the gas-phase reaction TaCl4(NHMe) → TaHCl4 + HN=CH2 was studied in transition-state theory on CCSD(T)//PBE0-D3(BJ) (remark: not checked against measurements; the saddle lies below the separated products), where its log10 k_uni (s⁻¹) in the high-pressure limit at 400 °C equals -1.5.